Simulation summary

Crystal	System	Theory	Result
transition state of the gas-phase reaction CoCp(CO)2 + Si(CH3)(OSiH3)3 → Co(CH3)(CO)2 + Si(OSiH3)3(cyclo[CHCHCHCHCH])	singlet path, step 1 of 2; second reactant: a molecular model of a methyl; surface modeled: a low-k organosilicate	ωB97X-D3(BJ)	scissile Co–C bond distance 2.04 angstrom; Mayer bond order (MBO) of the Co–C bond cleaved during the reaction 0.96; scissile Si–C bond distance 2.04 angstrom; Mayer bond order (MBO) of the Si–C bond cleaved during the reaction 0.71; Co-C bond distance (bond that forms during the reaction) 2.07 angstrom; MBO(Co–C) for the bond formed during the reaction 0.53
gaseous Co(C2H4)2⁺	triplet, cation of: bis(ethylene)cobalt	ωB97X-D3(BJ)	Co–C distance (center to ligand) 2.129 angstrom; C2H4-Co-C2H4 angle 180 degrees